Simulation summary

r²SCAN+SOC gives neutral $\mathrm{Sb_{Ir}}$ in tetragonal LaIrSbO in P4/nmm (32-atom simulation cell) an average DOS within approximately ±0.4 eV of the Fermi level of 0.274 states/eV per atom.

HISS gives the (001) surface of orthorhombic In$_4$GaTe$_5$ in Immm (10.8 Å thick layer) (remark: doubtful: it includes the strain energy of another functional's geometry) a surface energy of 0.32 J m-2.

HSE06 predicts that the (100) surface of KCO2H in Cmcm (11.7 Å film) has a calculated electronic band gap of 6.28 eV.

PBEsol predicts that orthorhombic K$_3$H$_2$F in Immm has a G$_{VRH}$ of 13.21 GPa, a Young's modulus (Voigt–Reuss–Hill average) of 32.28 GPa, a polycrystalline Poisson's ratio ν (Hill average) of 0.222, a polycrystalline longitudinal elastic wave velocity v$_l$ of 4.458 km s⁻¹, a transverse wave speed c$_T$ in a polycrystalline solid of 2.666 km s⁻¹ and an elastic-constant Debye temperature T$_D$ of 320.4 K.

r²SCAN+rVV10 predicts that the (100) surface of orthorhombic Fe$_2$CoNi$_3$ in Cmmm (6.9 Å thick layer) has an electron work function of 4.70 eV.

optB88-vdW gives Cu4Hg2Si2Te5S3 in P1 (remark: doubtful: it includes the strain energy of another functional's geometry) a formation energy referenced to the Pmn21 phases of Cu$_2$HgSiS$_4$ and Cu$_2$HgSiTe$_4$ of 30.47 meV atom⁻¹.

r²SCAN+SOC predicts that trigonal V$_2$W$_3$C$_2$N$_3$ in P3m1 has an average DOS within approximately ±0.4 eV of the Fermi level of 0.229 states/eV per atom.

MACE-MPA-0 (machine-learned potential) predicts that MnAgIn2S4 in I-42m has a B$_0$ of 47 GPa.

HISS predicts that a 2D sheet of CdI2-type vanadium dibromide (2 layers thick) (remark: not the ground state) has a valence band maximum below the vacuum level of 7.25 eV.

TPSS predicts that the (100) surface of orthorhombic GaAl$_4$P$_4$As in Imm2 (7.8 Å thick layer) (remark: doubtful: it includes the strain energy of another functional's geometry) has a surface energy of 0.84 J m-2.

PBEsol+DMFT gives Ta substituting for V (site 2 of 3) in Ba2V3O9 in P21 (1 in 6) a largest paramagnetic-state d-shell local moment at long times of 1.003 μB and a max. instantaneous d moment of 1.586 μB.

PBEsol predicts that the (100) surface of tetragonal SrPdAuSn$_2$ in P4/nmm (7.0 Å thick layer) has an average DOS within approximately ±0.2 eV of the Fermi level of 0.502 states/eV per atom.

vdW-DF2 gives the (10-10) surface of TaFeB in P-62m (20.5 Å film) (remark: doubtful: it includes the strain energy of another functional's geometry) a surface energy of 3.02 J m-2.

r²SCAN+rVV10 predicts that the (100) surface of monoclinic CoPt$_3$Ni$_2$ in C2/m (12.9 Å thick layer) has an average DOS within approximately ±0.2 eV of the Fermi level of 0.870 states/eV per atom, a spin polarization near the Fermi level of -55.95 % and a maximum site-projected spin moment of 2.181 μB.

MACE-MPA-0 (machine-learned potential) gives tetragonal AlB$_2$N$_2$P in I$\bar{4}$m2 an E$_f$ of -0.62 eV per atom.

r²SCAN+rVV10 predicts that MgCd2Te3 in Cc (remark: doubtful: it includes the strain energy of another functional's geometry) has an E$_f$ of -0.68 eV per atom.

HSE06 predicts that the (001) surface of monoclinic FrVTe$_2$ in C2/c (8.5 Å thick layer) (remark: doubtful: it includes the strain energy of another functional's geometry) has a surface energy of 0.31 J m-2.

PBEsol predicts that the (101) surface of tetragonal RbAuS$_2$ in P4/mbm (14.5 Å thick layer) has a surface energy of 0.66 J m-2.

PBEsol gives trigonal BaScIrO$_6$ in P312 an average DOS within approximately ±0.2 eV of the Fermi level of 0.603 states/eV per atom, a spin polarization near the Fermi level of 75.36 %, a G$_{VRH}$ of 30.66 GPa, a Young's modulus (Voigt–Reuss–Hill average) of 82.05 GPa, a stiffness matrix element C11 of 156.8 GPa and a stiffness matrix element C12 of 86.93 GPa.

r2SCAN predicts that neutral $\mathrm{Va_{Cu}}$ (8-fold site) in tetragonal TiCu$_5$In$_2$ in P4/mmm (32-atom simulation cell) has an average DOS within approximately ±0.4 eV of the Fermi level of 0.420 states/eV per atom.

HSE06 gives the (10-11) surface of Ni2AuSn4 in R-3m (3.6 Å film) a calculated electronic band gap of 0.00 eV.

PBEsol predicts that a neutral Al-on-C antisite in AlNbCN in P3m1 (36-atom cell, from the pure elements) has an E$_f$ of 3.76 eV.

PBEsol predicts that the (11$\bar{2}$0) surface of hexagonal hafnium(III) nitride in P6$_3$/mmc (6.3 Å thick layer) has a surface energy of 2.81 J m-2.

HSE06 predicts that the (100) surface of Na2CdSiSe4 in I-4 (16.7 Å film) has a calculated electronic band gap of 2.89 eV.

mTASK gives the (100) surface of orthorhombic KH$_2$MnPO$_5$ in Pmn2$_1$ (5.7 Å thick layer) (remark: not the ground state) a net spin moment of 0.50 μ_B/atom.

PBEsol+SOC gives CrRh3 in Pm-3m an average DOS within approximately ±0.2 eV of the Fermi level of 0.986 states/eV per atom, a maximum site-projected spin moment of 1.820 μB and a largest absolute orbital contribution to an atom's magnetic moment of 0.023 μB.

HSE06 gives the (11$\bar{2}$0) surface of rhombohedral BaPdZnAl in R3m (4.4 Å thick layer) an average DOS within approximately ±0.2 eV of the Fermi level of 0.640 states/eV per atom.

PBEsol+D3(BJ) gives a sheet of SbSeCl in C2/m (1 layer) an electron affinity χ of 4.86 eV.

r2SCAN predicts that SrCaPtCuAl4 in Pm has a volume per atom of 20.8 Å³ per atom.

PBEsol gives $\mathrm{Ga_{Nb}}$ in cubic niobium(II) oxide in Pm$\bar{3}$m (site fraction 1/12) an average DOS within approximately ±0.4 eV of the Fermi level of 0.354 states/eV per atom.

LDA predicts that the (100) surface of Ta5Mo in C2/m (19.6 Å film) has an electron work function of 3.42 eV.

r²SCAN+D3(BJ) gives the (010) surface of monoclinic MgZn$_3$SeTe$_3$ in Cm (8.5 Å thick layer) (remark: doubtful: it includes the strain energy of another functional's geometry) a surface energy of 0.39 J m-2.